[PBEsol+SOC] TiIr2 [Cmmm]: density of states within about 0.2 eV of the Fermi level = 0.624 states/eV per atom
[PBEsol] Fe4RuV [F-43m, No. 216] (remark: doubtful): density of states within about 0.2 eV of the Fermi level = 1.420 states/eV per atom, spin polarisation near the Fermi level = 14.40 %, shear modulus (Hill average) = 129.4 GPa, Young's modulus (Hill average) = 328.5 GPa, elastic constant C11 = 383.6 GPa, elastic constant C12 = 163.5 GPa
[LDA] SnHfSiGeO7 [P1], -3.6% uniaxial strain along [001]: calculated band gap = 2.9 eV
[r2SCAN] chalcopyrite CuGaTe2 [I-42d]: volume = 27 Å³ per atom
[AFQMC] KCsH2 [R3m, No. 160]: cohesive energy = 1.808 eV/atom
[LDA] SnCd2SiAs4 [I-42m, No. 121], +2.4% [100] uniaxial strain: density of states within about 0.2 eV of the Fermi level = 0.098 states/eV per atom, energy relative to the unstrained cell = 2.228 meV/atom, uniaxial stress, positive in tension = 1.187 GPa
[PBEsol] Al2AsSb [Pmn21], at 1.5 GPa (remark: without LO-TO splitting): top optical phonon = 362 cm⁻¹
[mBEEF] CoNb3 [Fm-3m, No. 225]: volume = 16 Å³ per atom
[r2SCAN] B2 RuHf [Pm-3m]: highest zone-centre vibration of the computed cell = 210.0 cm⁻¹, Poisson's ratio (Hill average) = 0.279, longitudinal speed of sound in a polycrystal = 5.083 km/s, transverse speed of sound in a polycrystal = 2.814 km/s, elastic Debye temperature = 364.5 K
[PBEsol] SnLaMg [I4/mmm, No. 139]: resistivity at 300 K = 63 μΩ cm
[r2SCAN+rVV10+SOC] In3P2As [P3m1]: calculated smallest direct gap = 0.575 eV
[PET-MAD-S 1.6 (machine-learned potential)] InGeBi [Cm, No. 8] (remark: doubtful: it relaxed to a cell whose proportions differ from the given one's by over 8%): volume = 27 Å³ per atom
[r2SCAN] W3Ti [Fm-3m, No. 225] (remark: without LO-TO splitting): top optical phonon = 297 cm⁻¹
[DD-PBE0] YAsSe4 [P-1], at 0.5 GPa: calculated smallest direct gap = 1.370 eV
[LDA] PbSiCSn [R3m, No. 160]: lowest optical phonon at the zone centre (negative if imaginary) = 22.08 cm⁻¹
[PBEsol] Ba2SiGeO6 [P21]: volume = 16 Å³ per atom
[HISS] chalcopyrite InAgSe2 [I-42d, No. 122]: calculated band gap = 1.4 eV [measured: band gap 1.2 eV (chalcopyrite, 298 K)]
[HSE06+D3(BJ)] SnS2 [R-3m, No. 166], uniaxial [1-100] strain of +4.5%, laterally clamped: lowest optical phonon at the zone centre (negative if imaginary) = 25.03 cm⁻¹
[PBEsol] Ga3CuMg2 [Pmm2, No. 25]: energy of formation = -0.1 eV per atom
[PBEsol] Ga2NiPd [P4/mmm, No. 123]: resistivity times mean free path, ρλ (mean over directions) = 7.837 10⁻¹⁶ Ω m², resistivity times mean free path, ρλ (in the basal plane) = 7.653 10⁻¹⁶ Ω m², resistivity times mean free path, ρλ (along c) = 8.232 10⁻¹⁶ Ω m², Poisson's ratio (Hill average) = 0.389, longitudinal speed of sound in a polycrystal = 4.752 km/s, transverse speed of sound in a polycrystal = 2.026 km/s
[optB86b-vdW] SnCo4Ag [F-43m, No. 216]: net moment = 1.0 μB per atom
[DD-r2SCANH] ZnCd4S2Se3 [R3m], +2% biaxial strain in the (0001) plane: calculated band gap = 2.0 eV
[r2SCAN] PtSrBaBr [P21/m, No. 11], fixed BaSrPtI cell (remark: without LO-TO splitting): top optical phonon = 128 cm⁻¹
[r2SCAN] Ba4Hf3O10 [I4/mmm]: lowest optical phonon at the zone centre (negative if imaginary) = 52.04 cm⁻¹, mean electronic relative permittivity = 4.206, long-wavelength refractive index (mean over directions) = 2.051, birefringence (extraordinary less ordinary index) = 0.009
[LDA] TiAg5 [P4/mmm], on the lattice of ZrAg5: net moment = 0.0 μB per atom
[PBEsol] BaBi2ZrO6 [R-3], at 4.5 GPa: volume = 16 Å³ per atom
[PBEsol] LaAlS2 [Pm] (remark: doubtful: the gap is so narrow that the bands may be crossed or inverted): calculated band gap = 0.0 eV
[rVV10] NbTa3Se8 [R-3m, No. 166]: density of states within about 0.4 eV of the Fermi level = 0.535 states/eV per atom
[DD-r2SCANH+SOC] Sn2SrBaN4 [I-4, No. 82]: calculated band gap = 2.7 eV
[PET-OMat-S (machine-learned potential)] Mn3VGe2C2 [P3m1, No. 156]: shear modulus (Hill average) = 73.24 GPa, Young's modulus (Hill average) = 191.3 GPa, elastic constant C11 = 259.5 GPa, elastic constant C12 = 110.2 GPa, elastic constant C13 = 120.9 GPa, elastic constant C33 = 255.7 GPa
[HSE06+BSE] TiZn2GeO6 [R3, No. 146]: binding energy of the lowest direct exciton = 0.819 eV, energy of the lowest bright exciton = 3.950 eV, refractive index at 589 nm with excitons = 2.229
[HSE06] Ti4N3 [Cmmm, No. 65]: volume = 11 Å³ per atom